compound & space group & functional & result \\
\hline
Ti$_3$InN & Cmcm & r²SCAN & Im ε$_{inter}$ at ħω = 0.5 eV 45; Im ε$_{inter}$ at ħω = 0.75 eV 31; Im ε$_{inter}$ at ħω = 1 eV 24; Im ε$_{inter}$ at ħω = 1.25 eV 24; Im ε$_{inter}$ at ħω = 1.5 eV 23; Im ε$_{inter}$ at ħω = 2 eV 19 \\
Ba$_6$NiPt$_2$ & C2/m & r2SCAN+rVV10 & Im ε$_{inter}$ at ħω = 3 eV 3.9; Im ε$_{inter}$ at ħω = 5 eV 3.8 \\
Y$_3$Pd$_2$Au$_3$ & P-62m & r²SCAN & Im ε$_{inter}$ at ħω = 3 eV 9.3; Im ε$_{inter}$ at ħω = 5 eV 6.5 \\
Li$_2$In$_5$ & P4/mbm & r²SCAN & Im ε$_{inter}$ at ħω = 0.5 eV 214; Im ε$_{inter}$ at ħω = 0.75 eV 92; Im ε$_{inter}$ at ħω = 1 eV 54; Im ε$_{inter}$ at ħω = 1.25 eV 35; Im ε$_{inter}$ at ħω = 1.5 eV 25; Im ε$_{inter}$ at ħω = 2 eV 13 \\
Mg2TiIr2 & Cmmm & r²SCAN & Im ε$_{inter}$ at ħω = 3 eV 17; Im ε$_{inter}$ at ħω = 5 eV 12 \\
Sr$_2$MgIr & R3m & r2SCAN+rVV10 & Im ε$_{inter}$ at ħω = 3 eV 6.7; Im ε$_{inter}$ at ħω = 5 eV 2.0 \\
Sr$_2$Zn$_7$In & P-4m2 & r²SCAN & Im ε$_{inter}$ at ħω = 0.5 eV 64; Im ε$_{inter}$ at ħω = 0.75 eV 39; Im ε$_{inter}$ at ħω = 1 eV 29; Im ε$_{inter}$ at ħω = 1.25 eV 23; Im ε$_{inter}$ at ħω = 1.5 eV 20; Im ε$_{inter}$ at ħω = 2 eV 17 \\
SrCu2AlSi & Imm2 & r²SCAN & Im ε$_{inter}$ at ħω = 3 eV 11; Im ε$_{inter}$ at ħω = 5 eV 6.2 \\
Sc$_6$GeSi$_2$S$_3$ & C2/m & r²SCAN & Im ε$_{inter}$ at ħω = 0.5 eV 21; Im ε$_{inter}$ at ħω = 0.75 eV 16; Im ε$_{inter}$ at ħω = 1 eV 17; Im ε$_{inter}$ at ħω = 1.25 eV 16; Im ε$_{inter}$ at ħω = 1.5 eV 17; Im ε$_{inter}$ at ħω = 2 eV 14 \\
Sc$_3$PtCu$_2$ & P-3m1 & r²SCAN & Im ε$_{inter}$ at ħω = 3 eV 5.8; Im ε$_{inter}$ at ħω = 5 eV 11 \\
CaZn$_{11}$Ga & C2/m & r²SCAN & Im ε$_{inter}$ at ħω = 0.5 eV 100; Im ε$_{inter}$ at ħω = 0.75 eV 83; Im ε$_{inter}$ at ħω = 1 eV 72; Im ε$_{inter}$ at ħω = 1.25 eV 58; Im ε$_{inter}$ at ħω = 1.5 eV 49; Im ε$_{inter}$ at ħω = 2 eV 36 \\
YbOsO$_3$ & Cmcm & r²SCAN & Im ε$_{inter}$ at ħω = 0.5 eV 4.8; Im ε$_{inter}$ at ħω = 0.75 eV 4.7; Im ε$_{inter}$ at ħω = 1 eV 4.3; Im ε$_{inter}$ at ħω = 1.25 eV 3.6; Im ε$_{inter}$ at ħω = 1.5 eV 4.6; Im ε$_{inter}$ at ħω = 2 eV 3.9 \\